ReK3H6 (space group Fm-3m, No. 225)
functional: LAK
largest spin moment on one atom: 2.088 μB

MnNaRb2O4 (space group P2_1/m, No. 11)
functional: r2SCAN+rVV10
largest spin moment on one atom: 1.531 μB

KH3Cu2Se2O10 (space group C2/m, No. 12)
functional: PBEsol+SOC
largest spin moment on one atom: 0.629 μB
largest orbital moment on one atom, in size: 0.075 μB

AgCuAsO4 (space group I-4), neutral Ag-on-Cu antisite, 28-atom cell
functional: B3LYP
largest spin moment on one atom: 0.718 μB

FeC6N6H8O2 (space group C2/m, No. 12)
functional: TM
largest spin moment on one atom: 3.601 μB

CeCrS3 (space group Pnma), (010) surface, 7.4 Å film
functional: MS0
largest spin moment on one atom: 2.879 μB

NaSrLaF6 (space group P3), neutral H interstitial, 27-atom cell
functional: PBEsol+SOC
remark: doubtful: differences from other cells or methods may come from unequal k-meshes, smearings or other settings
largest spin moment on one atom: 0.368 μB

M-type TaGdO4 (space group C2/c, No. 15), (010)-oriented surface, 11.0 Å thick layer
functional: DFT-PBEsol
largest spin moment on one atom: 6.867 μB